GGA-PBEsol predicts that Na2PdH6 (Fm-3m) has a ΔE_f of -0.2 eV/atom. SCAN+rVV10 predicts that Fe_{Sn} in Sc2TiSnN (No. 123) (doped with 25% iron) has a DOS within ~0.4 eV of E_F of 0.607 states/eV per atom. PET-OMat-S (machine-learned potential) gives Al_{i}× in V3Ir4Al8 (No. 221) (30-atom host supercell, chemical potentials taken from the elemental phases) an energy of formation of 0.6 eV. WC predicts that a 2D form of Sn2HfF8 (No. 12) (1 layer thick) has an E_vac − E_CBM of 1.7 eV.